Calculated properties

We ran DFT-HSE06 on Sn on P's site in zinc-blende GaP in F-43m (charge +1, spin 1, about C3v symmetry, nucleus: P with 4 Ga at 2.32 to 2.37 Å, 3.99 Å from the atom with the most spin, mean of 3 alike) (remark: the ground state is unsure; the isotropic part lacks core polarization) and found that its ³¹P isotropic hyperfine interaction a_iso is 2.85 MHz and its dipolar ³¹P hyperfine coupling T (A∥ = A_iso + 2T) is 5.22 MHz.